First-principles data

Formula; Space group; experiment; Method; Remark; Calculated electronic band gap [eV]
Tl3WO3F3; R3, #146; -; HSE; -; 4.3
NiGeS; R3, #146; -; HSE; -; 0.4
KAlTe2; I4/mcm, #140; -; DD-RSH-CAM with spin-orbit coupling; -; 2.7
RhGa3; P4_2/mnm, #136; -; r²SCAN+D4; -; 0.0
CaBi2SnI4; P-3m1; -; HSE; -; 0.7
HP-Bi2O3; P31c; Bi2O3 (phase not stated): band gap 2.8 eV (300 K, direct); r²SCAN+rVV10; -; 2.0
Cs2PbGeCl6; R3, #146; -; r²SCAN; -; 2.3
InSbBr6; C2, #5; -; optB86b-vdW; -; 2.0
CaMgGe; P4/nmm; -; HSE; -; 0.5
LiCeNH2; Cmcm, #63; -; HSE; -; 2.4
ErSc3O6; Ibca, #73; -; r²SCAN; 4f levels left out; 4.6
LiGaSi2N4; Pc; -; HSE; -; 5.4